First-principles data

K2TlCl3 (Immm), (001) facet, 13.3 Å film
functional: hybrid DFT (HSE06)
mean distance to the nearest neighbour: 3.102 Å
distance between the film's outermost nuclei: 11.34 Å
shortest distance between two atoms: 3.044 Å